{"compound": "aqueous equilibrium [Ce(C6H4O2)2(H2O)4]⁻ ⇌ [Ce(C6H4O2)2(OH)(H2O)]²⁻ + 2 H2O + H⁺", "system": "ligand, in any protonation state: catecholate", "method": "ωB97M-V/SMD//B3LYP-D4 with 12 explicit outer waters", "remark": "this method missed its lab check; the method's mean absolute error on like measurements is 1.6 log units", "pKa (25 °C)": 14.6, "standard molar Gibbs energy of reaction at 25 °C [kJ/mol]": 83.2}
{"compound": "antiparallel bilayer of CdCl2 on GaSe with its upper layer shifted 7/12 of the cell's long diagonal from AbbA AcB stacking", "system": "sites lettered from the bottom, anions in capitals, strained to a common lattice, AbbA BaC is at 1/3", "method": "r2SCAN+rVV10", "remark": "not checked against measurements", "ΔE vs. AbbA BaC stacking [meV per unit cell]": 9.18, "van der Waals gap (distance between facing atomic planes) [Å]": 3.227, "electrostatic potential jump from the vacuum below to the vacuum above [mV]": 58.0}
{"compound": "amorphous indium-gallium oxide (2:1 In:Ga)", "system": "O atom (bonded to 4 In; 3.80 Å from the defect) at an O vacancy (charge +2; the missing O was bonded to 2 In and 2 Ga; nearest metals Ga at 2.3 Å, Ga at 2.3 Å, In at 2.4 Å, In at 2.4 Å and In at 3.6 Å)", "method": "LAK on r2SCAN geometries", "remark": "such values missed their lab check; a learned potential made the glass; the sign means little, as η is near 1", "¹⁷O quadrupolar coupling constant C_Q [MHz]": 1.81}
{"compound": "W–N bond cleavage in WO2(OH)-NHWO2OH (a cluster model of an oxidized tungsten nitride surface) by HCl in aqueous solution", "system": "3 further explicit waters, etchant at 1 mol/L, its parts already together, a path on which the metal first binds the new group", "method": "ωB97M-V/SMD//B3LYP-D4", "remark": "this method missed its lab check; includes the metal's uptake of water; the metal may hold too few waters; forms with a further bridge, which can be much lower, were left out", "free energy of the pre-reaction complex with respect to the isolated reactants at 25 °C [kJ/mol]": -50.3, "G_rel of the 1st TS (forming W–Cl bond, 25 °C, zero at separated reactants) [kJ/mol]": -30.1, "relative free energy of the pre-cleavage intermediate carrying a new non-aqua ligand on the metal (25 °C, sum of isolated reactants set to zero) [kJ/mol]": -61.8, "ΔG(isolated reactants → transition state 2) for cleavage of the W–N bond at 25 °C [kJ/mol]": -32.4, "free energy of the product complex with respect to the isolated reactants at 25 °C [kJ/mol]": -104.7}
{"compound": "MoSSe/MoSSe bilayer (AbA BcB, bottom layer S-Mo-Se, top layer Se-Mo-S, both read upward)", "system": "under a vertical pressure of 2 GPa, sites lettered from the bottom, anions in capitals", "method": "rev-vdW-DF2", "remark": "not checked against measurements", "electrostatic potential jump from the vacuum below to the vacuum above [mV]": -62.3, "ω_shear (rigid layers) [cm-1]": 25.0, "interlayer breathing mode frequency in the rigid-layer approximation [cm-1]": 43.1, "K-point splitting of the top two valence bands [meV]": 76, "change in average atomic-site electrostatic potential from the bottom layer to the top layer [mV]": -57.4}
{"compound": "m-HfO2", "system": "zirconium substituting for hafnium adjacent to a hydrogen interstitial defect, charge 0, spin 1/2, about C1 symmetry, nucleus: Hf with 7 O at 2.04 to 2.26 Å, 5.67 Å from the atom with the most spin", "method": "r2SCAN on HSE06 geometries", "remark": "this charge is never the stable one", "atomic spin population (Voronoi partitioning) [electrons]": 0.005}
{"compound": "LaAlO3 with an amorphous structure", "system": "one Ne atom, at one cell's lowest site, centred 2.54 Å from the nearest atom of the undisturbed glass, closest contact Ne to O 2.65 Å", "method": "r2SCAN+rVV10", "remark": "not checked against measurements; a learned potential made the glass", "incorporation energy relative to the isolated gas species (negative if bound) [eV]": 0.11, "ZPE term in the dissolution energy [eV]": 0.03}
{"compound": "HfSiO4", "space_group": "I41/amd", "system": "Al on Si's site next to Ti on Hf's site, charge +2, spin 3/2, about C1 symmetry", "method": "HSE06 hybrid DFT", "total aluminum spin population [electrons]": -0.01, "total hafnium spin population [electrons]": -0.04, "total oxygen spin population [electrons]": 3.09, "total silicon spin population [electrons]": -0.01, "total titanium spin population [electrons]": -0.04}
{"compound": "rock salt AlN with Li on 4.17% of the cation sites and Si on 8.33% of the cation sites", "system": "stress-free, one quasi-random Al42Si4Li2N48 cell", "method": "r2SCAN meta-GGA", "remark": "not checked against measurements", "cell length a [Å]": 4.031}
{"compound": "V2AlC (vanadium aluminum carbide)", "space_group": "No. 194", "system": "diffusion of interstitial germanium", "method": "r2SCAN meta-GGA", "remark": "not checked against measurements", "migration barrier within the (001) plane [eV]": 0.23, "E_m (3D), upper bound [eV]": 5.58, "transition-state solution energy of Ge, highest saddle, vs. elemental bulk Ge [eV]": 3.86}
{"compound": "MoF6 adsorbed on fluorinated bixbyite In2O3(111), with 3.4 bridging F per nm²", "system": "coverage 0.56 per nm², intact", "method": "HSE06-D3//r2SCAN+rVV10", "remark": "not checked against measurements; at best metastable, as a reacted form is lower in r2SCAN+rVV10; a bond of the surface opens", "E_ads (negative for stable adsorption) [eV]": -1.57}
{"compound": "amorphous indium-gallium oxide (1:1 In:Ga)", "system": "H atom (neighbours Ga at 1.58 Å (which has 3 O), In at 2.22 Å (5 O); nearest O at 2.78 and 2.81 Å) at an O vacancy holding two H (charge +2; as one H on metal and a hydroxyl; the missing O was bonded to 2 In and 1 Ga; nearest metals Ga at 1.8 Å, In at 2.3 Å, In at 2.9 Å, In at 3.7 Å and Ga at 3.7 Å)", "method": "LAK on r2SCAN geometries", "remark": "such values missed their lab check, which had only other elements; a learned potential made the glass", "quadrupolar coupling C_Q(²H) [MHz]": 0.079, "asymmetry parameter η of the electric field gradient tensor": 0.15}
{"compound": "cubic diamond (C)", "system": "boron interstitial defect, net spin 0 μB at charge -1 and 1 μB at charge -2, in a metastable form at charge -1", "method": "HISS", "remark": "the same atoms are lower as another defect; a lower electronic state was found; such values missed their lab check", "full width at half maximum of the emission band at 0 K for hole capture at charge -2 [eV]": 0.32}
{"compound": "(2×1)-reconstructed Si(100) surface with each dimer atom capped by a single H", "system": "band of the C-H stretch of CH bonded to two C (4 modes per cell) at the reacting site after the step Si-H* + CoCp2 → Si-C5H5* + CoH(C5H5), 1.2 nm² cell", "method": "rev-vdW-DF2", "remark": "not checked against measurements; the product may have lower forms", "IR band intensity per simulation cell (electric field along the surface normal) [km/mol]": 1.3}
{"compound": "a-Si2N2O slab carrying 1.7 NH2, 3.4 OH and 3.4 NH per nm² of surface", "system": "etch step (*N)(*O)2Si(NH2) + HF(g) → (*N)(*O)2SiF + NH3(g) (HF replacing NH2, with a neighbouring group of the surface as the proton's relay), at the Si that starts bonded to O at 1.63, O at 1.64, N at 1.71 and N at 1.72 Å, whose 1.71 Å bond breaks, 1.18 nm² cell", "method": "rev-vdW-DF2//r2SCAN+rVV10", "remark": "r2SCAN+rVV10 missed its lab check on barriers; its edge-sharing tetrahedra may be unusually reactive; one patch of a glass that a learned potential made; one site of one small amorphous model; the surface is metastable, as it has a lower form", "E_a (from the adsorbed state) [eV]": 0.72, "relative TS energy (separated reactants = 0) [eV]": -0.22, "backward barrier from a reaction intermediate [eV]": 0.95}
{"compound": "a Ga vacancy near the interface of HfO2 on GaAs(110)", "system": "5.0 Å into the GaAs from interface 2, the lower (110) face of GaAs against HfO2, at a site bonded to 4 As", "method": "r2SCAN meta-GGA", "remark": "one site in one model; a broken-symmetry spin state; the same calculation in HSE06 missed its lab check", "disproportionation energy U_eff for 2 D^q → D^(q+1) + D^(q−1), q = -2 [eV]": 0.35}
{"compound": "gas-phase dissociative ionization e⁻ + SiMe3(CF3) → SiMe3 + CF3⁺ + 2 e⁻", "method": "CCSD(T)//ωB97X-D3(BJ)", "remark": "not checked against measurements", "0 K thermochemical threshold energy [eV]": 13.09}
{"compound": "AlN with dual cation substitution by Zn (8.33%) and Zr (8.33%) in the layered-hexagonal (h-BN-type) phase, layers held planar", "system": "clamped to the wurtzite phase's (0001) plane at -1% biaxial strain, one quasi-random Al40Zn4Zr4N48 cell", "method": "DFT-LDA", "remark": "not checked against measurements", "film energy relative to the wurtzite-type film [meV per formula unit]": 401.1}
{"compound": "bare amorphous Al2O3", "system": "one impact of a neutral 25 eV Ar atom, incident along the normal, aimed at a point 0.1 Å from the middle of the widest gap between the top atoms, on a line that passes 0.60 Å from O 1.6 Å below the top and 1.78 Å from Al 1.7 Å below the top, slab at 0 K, at the moment of the greatest force on the projectile", "method": "r2SCAN molecular dynamics", "remark": "one trajectory, not a mean; a learned potential made the glass", "net force on the projectile [eV/Å]": 22.8, "separation between the projectile and its nearest O neighbour [Å]": 1.69, "projectile depth coordinate measured from the host's highest atom (positive into the solid) [Å]": 0.34}
{"compound": "reaction Ru(hfac)2(CO)2* → Ru(hfac)(CO)2* + hfac* on Ru(0001) precovered with 3.8 CO per nm²", "system": "1.59 nm² cell, hfac: hexafluoroacetylacetonate", "method": "harmonic transition-state theory on r2SCAN+rVV10//rev-vdW-DF2", "remark": "the same calculation in rev-vdW-DF2 missed its lab check on clean surfaces' barriers; a lower path may have been missed; DFT didn't follow the whole path; an earlier saddle may be higher; may be too fast, as any rise to the separated fragments isn't counted", "log₁₀ of the forward rate constant k_f (s⁻¹) at 200 °C": 8.4, "log₁₀ of the forward rate constant k_f (s⁻¹) at 300 °C": 9.5, "log₁₀ of the forward rate constant k_f (s⁻¹) at 400 °C": 10.2, "log10 γ (reaction probability per gas-phase collision with the surface, no blocking by the layer, 300 °C)": 0.0}
{"compound": "gaseous BCl2(acac)", "system": "name: (acetylacetonato)dichloroborane", "method": "G0W0@ωB97X-D3(BJ)//ωB97X-D3(BJ)", "binding energy of occupied level 13 counted down from the HOMO, degenerate levels counted once [eV]": 16.7, "binding energy of occupied level 14 counted down from the HOMO, degenerate levels counted once [eV]": 17.8, "binding energy of occupied level 15 counted down from the HOMO, degenerate levels counted once [eV]": 18.7}
{"compound": "amorphous InGaZnO4 surface carrying 6.9 × 10¹⁴ OH/cm²", "system": "band of the O-H stretch of OH bonded to Ga (one mode per cell) at the reacting site before the step O-SnMe3* + H2O → O-SnMe2(OH)* + CH4 (earlier: SnMe4 binds at O-H and loses Me as CH4), 1.2 nm² cell", "method": "DFT (PBEsol)", "remark": "not checked against measurements; one small patch, and a learned potential made the glass", "IR band intensity per simulation cell (electric field along the surface normal) [km/mol]": 7.1}
{"compound": "O_3≡Si• defect near the SiO2/Si(001) interface (model 3)", "system": "3.6 Å into the amorphous SiO2 from interface 2, total charge 0, reaction: Si• + H2S → Si-SH + H", "method": "r2SCAN + harmonic transition-state theory", "remark": "one path at one site in one model; only H's modes are counted, with one too many at the saddle; no tunnelling; not checked against measurements", "k_H/k_D for the reverse reaction at 125 °C": 0.9, "k_H/k_D for the reverse reaction at 400 °C": 1.0}
{"compound": "a-InGaZnO (In:Ga:Zn = 5:1:3)", "system": "In atom (bonded to 5 O; 3.53 Å from the defect) at an O vacancy (charge +2; the missing O was bonded to 3 In and 1 Zn; nearest metals Zn at 2.2 Å, In at 2.4 Å, In at 2.5 Å, In at 2.6 Å and In at 3.0 Å)", "method": "HSE06 on r2SCAN geometries", "remark": "such values missed their lab check, which had only other elements; a learned potential made the glass", "QCC C_Q for In-115 [MHz]": 167}
{"compound": "amorphous gallium-zinc oxide (5:1 Ga:Zn)", "system": "O atom (bonded to 3 Ga; 2.84 Å from the defect) at an O vacancy (charge +2; the missing O was bonded to 3 Ga and 1 Zn; nearest metals Zn at 2.3 Å, Ga at 2.4 Å, Ga at 2.5 Å, Ga at 2.6 Å and Ga at 3.2 Å)", "method": "LAK on r2SCAN geometries", "remark": "such values missed their lab check; a learned potential made the glass; includes a lasting rearrangement of the glass", "¹⁷O quadrupolar coupling constant C_Q [MHz]": 5.05}
{"compound": "SiO2 layer on the 4H-SiC(1-100) surface", "system": "O atom (bonded to 2 Si at 1.64 Å with an angle of 137°; 3.6 Å from the defect's centre; 4.7 Å into the amorphous SiO2 from the other interface) at interstitial C (charge 0; 5.7 Å into the amorphous SiO2 from the interface) in a stack", "method": "HSE06 ΔSCF", "remark": "atoms' shifts narrowly missed their lab check; one small model of the interface", "O 1s BE shift (reference: mean peak position inside the amorphous SiO2, defect absent) [eV]": 0.12}
{"compound": "aqueous [Hg(C3H4N2)2(H2O)2]²⁺", "system": "roughly seesaw, singlet, ligand bound by 2 ring N, protonated at ring N ×2; ligand, in any protonation state: imidazole", "method": "ωB97M-V/SMD//B3LYP-D4 with no outer waters", "Wiberg index of the bond between mercury and the ligand's endocyclic nitrogen": 0.40}
{"compound": "β-Si3N4", "space_group": "P63/m", "system": "B on Si's site next to Ge on Si's site, charge 0, spin 1/2, about Cs symmetry, nucleus: Si with 4 N at 1.73 to 1.76 Å, 3.22 Å from the atom with the most spin, mean of 2 alike", "method": "PBEsol on HSE06 geometries", "atomic spin population (Voronoi partitioning) [electrons]": 0.002}
{"compound": "clean wz-ZnO(10-10) surface", "system": "ordered monolayer of C6H6O (R-OH → RO* + H*, R = phenyl, H* on a surface anion)", "method": "rev-vdW-DF2", "remark": "this kind of calculation missed its lab check", "SAM packing density with the lowest energy per adsorbate (2.39 vs 2.98 vs 3.98) [molecules/nm²]": 2.98}
{"compound": "amorphous In-Zn oxide (In:Zn = 1:5)", "system": "Zn atom (bonded to 4 O at 1.90 to 2.02 Å), defect-free, quenched sample 6", "method": "LAK on r2SCAN geometries", "remark": "such values missed their lab check; a learned potential made the glass", "⁶⁷Zn quadrupolar coupling constant C_Q [MHz]": 20.2}
{"compound": "cubic GaAs", "system": "diffusion of interstitial potassium, path: the lowest for long-range travel, charge +1", "method": "DFT (PBEsol)", "remark": "the same calculation in r2SCAN missed its lab check", "activation volume for migration (positive when the barrier increases with pressure) [Å³]": 1.6, "biaxial strain sensitivity of the activation energy for migration, (001) plane, tension positive, signed minimum over orientations [meV/%]": -35, "biaxial strain sensitivity of the activation energy for migration, (001) plane, tension positive, signed maximum over orientations [meV/%]": 7, "lower limit over orientations of the slope of hopping barrier versus tensile strain, uniaxial loading along [110] [meV/%]": -79, "highest change in migration barrier per unit tensile strain over all orientations, uniaxial stress along [110] [meV/%]": 48}
{"compound": "bare cubic TaN(100), distorted", "system": "O atom (bonded to N, and to Ta of the surface) of intact adsorbed NO, coverage 0.65 per nm²", "method": "RPBE ΔSCF on r2SCAN+rVV10 geometries", "remark": "not checked against measurements; the thin slab distorts; the surface is metastable, as it has a lower form; the slab is probably too thin, so it may be 0.4 eV off; a bond of the surface opens", "XPS chemical shift of O 1s vs. O bonded to 2 H in H2O(g) (adsorbate-free surface work function added) [eV]": -4.85}